| Formula | System | Method | Remark | Result |
|---|---|---|---|---|
| β-Si3N4(0001) with 6.0 F and 6.0 NH per nm² | Br atom (bonded to Hf; one of 4 alike) of intact adsorbed HfBr4, coverage 0.67 per nm² | r²SCAN+rVV10 | - | bonded Br–Hf distance 2.46 Å; height relative to the topmost heavy atom of the surface before adsorption 2.1 Å |
| an extra S atom in amorphous Ru50Ta50 | in one cell, at the most stable site, with nearby atoms Ru 2.26, Ru 2.27, Ru 2.36, Ta 2.36, Ta 2.52, Ta 2.53, Ru 2.63 Å away | r²SCAN | a learned potential made the glass | frequency of the lowest of three localized S vibrations with the host held fixed 257 cm-1; middle of the three S normal-mode frequencies in a rigid host 378 cm-1; vibrational frequency ν_max of S (highest of 3 modes, fixed host) 433 cm-1 |